PBEsol run on ordered Nb₃Te₀.₅S₀.₅ (Pm-3, cubic), 1 + 1 superlattice finished: N(E) within ~0.4 eV of EF = 0.556 states/eV per atom